r²SCAN run on AsLu2Te in R-3m finished: computed energy band gap = 0.00 eV
HSE06 run on chalcopyrite CuAlSe2 in I-42d, -2% biaxial strain in the (100) plane finished: computed energy band gap = 2.35 eV [measured: unstrained CuAlSe2 (I-42d): band gap = 2.67 eV (direct)]
mTASK run on ScIn3GaN5 in R3m, -2.25% biaxial strain in the (0001) plane, other dimensions held finished: computed energy band gap = 1.33 eV
WC run on Ba2C2Te in C2/m finished: computed energy band gap = 1.61 eV
r²SCAN run on Mn5Fe in P-62m, +3.38% shear strain between [11-20] and [1-100] finished: computed energy band gap = 0.00 eV
HSE06 run on GeMg3S8Zn3 in C2/m finished: computed energy band gap = 1.21 eV
HSEsol run on CMo2 in P-3m1 finished: computed energy band gap = 0.00 eV [measured: MoC0.5 (alloy, β, hexagonal, P63/mmc): band gap = 0 eV (a metal, no gap)]
evGW0@r²SCAN run on Br2CsI4In2Y in P1, ε_[001] = +2%, uniaxial finished: computed energy band gap = 4.03 eV